Computed values

| crystal | case | functional | remark | result |
|---|---|---|---|---|
| SiH2N(CH3)2 adsorbed on Si-terminated TaSi2(10-12) | - | optB88-vdW//rev-vdW-DF2 | the same calculation in rev-vdW-DF2 missed its lab check | formation energy w.r.t. CH4(g) + NH3(g) + SiH4(g) + H2(g) -0.09 eV |
| a-In-Ga-Zn-O (In:Ga:Zn = 5:1:3) containing an F_i defect | fluoride site in the -1 state, F–cation distances 2.00 Å (Zn), 2.24 Å (In), 2.57 Å (In), E_F at the CB edge, vs. ½F2 | r²SCAN | a learned potential made the glass; not checked against measurements; one site in one model | formation energy at charge -1 -2.52 eV |
| Al(N(CH3)3) adsorbed on Ru(0001) | - | r2SCAN+rVV10//rev-vdW-DF2 | the same calculation in rev-vdW-DF2 missed its lab check | E_f (vs. Al(s), CH4(g), NH3(g), H2(g)) 0.30 eV |
| nitrogen incorporated in place of oxygen in an amorphous In-Zn-O network (In-to-Zn ratio of 2 to 1) | O site with In nearest neighbors at 2.05, 2.10, 2.20 and 2.34 Å before doping, E_C − E_F = 0, energies referred to ½N2 and ½O2 | DD-PBE0 | a learned potential made the glass; not checked against measurements, and a related check on crystals missed; one site in one model | formation energy at charge +1 4.99 eV; formation energy at charge -1 4.99 eV |
| Mo(110) slab with adsorbed atomic O | - | RPBE//rev-vdW-DF2 | the same calculation in rev-vdW-DF2 missed its lab check | reaction energy of formation from gaseous H2O and gaseous H2 -1.41 eV |
| interstitial O in amorphous In-Ga-O with an In/Ga atomic ratio of 2/1 | at a site where it rests at charge 0 as a peroxide ion, with O bonded to In at 2.14 Å, In at 2.15 Å, and O bonded to In at 2.27 Å, In at 2.28 Å, In at 2.63 Å, Fermi level at the conduction band minimum, against ½O2 | r²SCAN | a learned potential made the glass; not checked against measurements, and a related check on crystals missed; one site in one model; includes a lasting rearrangement of the glass | formation energy at charge 0 0.42 eV |
| atomic Si adsorbed on Si-terminated hexagonal MoSi2(10-11) | - | RPBE//rev-vdW-DF2 | the same calculation in rev-vdW-DF2 missed its lab check | reaction energy of formation from gaseous SiH4 and gaseous H2 -0.40 eV |
| the Ir vacancy on fcc Ir(210) | ideal cut | GGA-PBEsol | not checked against measurements; this ideal face wouldn't be stable in equilibrium | ΔE_f (bulk reference) -0.23 eV |